- trigonal Gd2H2IBr3 (P3m1): r²SCAN+rVV10 magnetization M 0.00 μB per atom
- tetragonal In6YLa (P4/mmm): r2SCAN meta-GGA plasma frequency 5.77 eV, root-mean-square Fermi velocity 8.03 ×10⁵ m/s, product of electrical resistivity ρ and carrier mean free path λ 12.9 ×10⁻¹⁶ Ω m², smallest principal plasma frequency 5.73 eV, max. plasma freq. 5.85 eV, ρ0λ along the best axis 12.6 ×10⁻¹⁶ Ω m²